Task: estimate the r2SCAN+rVV10 result for RbTcH2Br8 (C2/m, monoclinic).
Answer: V/N 28.3 Å3/atom